First-principles data

B3LYP-D4/C-PCM predicts that the sixth transition state in the aqueous cleavage of the Si-O bond of SiF3-OAl(OH)3⁻ (a cluster model of a silicate of Al) by water (3 further explicit waters, in pure water, associative path; at this point: Si-O breaks) has a Si-O bond distance (bond to the leaving group) of 2.602 Å and an imaginary-mode frequency νi (magnitude) of 81 cm⁻¹. ωB97X-D3(BJ) predicts that the homogeneous gas-phase protolytic reaction between SiBr4 and CH3C(O)OH producing SiBr3OC(CH3)(O) and HBr has a Si-O distance (new bond, first product) of 1.65 Å, a MBO of the newly formed Si–O bond in product 1 of 1.20, a Hirshfeld charge of Si in the first product of 0.34 e, a length of the new hydrogen–bromine bond in the second reaction product of 1.42 Å and a Mayer bond order of the new H-Br bond in the second product of 0.99. B3LYP-D4/C-PCM predicts that the fourth first-order saddle point for hydrolytic rupture of the Si-O bond of the Si(OSiH3)F2-OSiH3 cluster (a model of SiO2) in aqueous solution (4 further explicit waters, in pure water, associative path; at this point: Si-O breaks) has a Si-O bond distance (bond to the leaving group) of 2.285 Å and an imaginary-mode frequency νi (magnitude) of 149 cm⁻¹. B3LYP-D4/C-PCM predicts that the first intermediate in the aqueous cleavage of the Si-O bond of SiF3-OH by H2PO4⁻ (3 further explicit waters, etchant at 1 mol/L, associative path; at this point: adduct) has a Si-O bond distance (bond to the leaving group) of 1.660 Å. B3LYP-D4/C-PCM predicts that the second transition state in the aqueous cleavage of the Si-O bond of Si(OH)3-OH by OH⁻ (2 further explicit waters, etchant at 1 mol/L, associative path; at this point: Si-O breaks) has a Si-O bond distance (bond to the leaving group) of 2.354 Å and an imaginary-mode frequency νi (magnitude) of 201 cm⁻¹. B3LYP-D4/C-PCM gives the 3rd TS of Si-O scission in SiO2 wet etching (etchant HF, water solvent, cluster model SiF3-OSi(OH)3) (4 further explicit waters, etchant at 1 mol/L, associative path; at this point: H transfer) a Si-O bond distance (bond to the leaving group) of 1.852 Å and an imaginary-mode frequency νi (magnitude) of 441 cm⁻¹. B3LYP-D4/C-PCM gives the fifth transition state in the aqueous cleavage of the Si-O bond of SiF3-OAl(OH)3⁻ (a cluster model of a silicate of Al) by H3PO4 (3 further explicit waters, etchant at 1 mol/L, associative path; at this point: Si-O breaks) a Si-O bond distance (bond to the leaving group) of 2.558 Å and an imaginary-mode frequency νi (magnitude) of 58 cm⁻¹. ωB97X-D3(BJ) predicts that the product complex of the gas-phase ligand exchange Ru(acac)2(CO)2 + SiH2I2 → Ru(acac)I(CO)2 + SiH2IOC(CH3)(CHC(CH3)(O)) (singlet; acac: acetylacetonate) has a distance between the Si and O atoms that become bonded in the reaction of 1.72 Å and a Mayer bond order of the new Si–O bond made by the reaction of 1.60. B3LYP-D4/C-PCM predicts that the intermediate in the aqueous cleavage of the Si-O bond of Si(GeH3)3-OH (a cluster model of SiGe) by HF with H3O⁺ (3 further explicit waters, etchant at 1 mol/L, its parts already together, associative path; at this point: adduct) has a Si-O bond distance (bond to the leaving group) of 2.142 Å, an interatomic distance between Si and F in the new bond of 1.798 Å and an entering group–reaction centre–leaving group bond angle of 179 deg. B3LYP-D4/C-PCM predicts that the fourth transition state in the aqueous cleavage of the Si-O bond of Si(OH)F2-OSi(OH)3 (a cluster model of SiO2) by F⁻ with NH4⁺ (3 further explicit waters, etchant at 1 mol/L, its parts already together, associative path; at this point: Si-O breaks) has a Si-O bond distance (bond to the leaving group) of 2.147 Å and an imaginary-mode frequency νi (magnitude) of 32 cm⁻¹. B3LYP-D4/C-PCM gives the first transition state for Si-O bond cleavage by F⁻ in the SiO2 cluster model SiF3-OSi(OH)3 in water (6 further explicit waters, etchant at 1 mol/L, associative path; at this point: Si-F forms) a Si-O bond distance (bond to the leaving group) of 1.580 Å, an imaginary-mode frequency νi (magnitude) of 67 cm⁻¹, a r(Si–F, forming) of 2.395 Å and an entering group–reaction centre–leaving group angle of 82 deg. B3LYP-D4/C-PCM gives the fourth intermediate in the aqueous cleavage of the Si-O bond of Si(OH)3-OSi(CH3)3 (a cluster model of a silylated oxide or low-k film) by H3PO4 (3 further explicit waters, etchant at 1 mol/L, associative path; at this point: adduct) a Si-O bond distance (bond to the leaving group) of 1.975 Å.